## BaCu2HfSe4 (C2/m)
r2SCAN+rVV10 results
formation energy: -1.3 eV per atom

## rhombohedral SrGe(BO3)2 (R-3c), spin-paired calculation
r2SCAN results
formation energy: -2.6 eV per atom